Computed values

## amorphous Ga₂O₃ (a-Ga₂O₃), Ga atom (bonded to 4 O; 3.50 Å from the defect) at interstitial H (charge +1; as a hydroxyl; nearest metals Ga at 2.4 Å, Ga at 2.4 Å, Ga at 2.7 Å, Ga at 2.7 Å and Ga at 2.7 Å)
LAK on r2SCAN geometries results
remark: such values missed their lab check; a learned potential made the glass
gallium-71 quadrupolar coupling C_Q: -20.2 MHz

## half-monolayer (2×1) phase of O in triply coordinated sites on Mo(110), Si atom (in C3H9Si; bonded to 3 C, and to O of the surface) of reacted SiMe3(OEt) (split into C3H9Si (on O) and C2H5O (on Mo)), 0.89 nm⁻² coverage
RPBE ΔSCF on r2SCAN+rVV10 geometries results
remark: its lab check passed, but had no case like this; other products may be lower
Si 2p3/2 binding energy (referenced to the Fermi level, calibrated to one measured line): 101.12 eV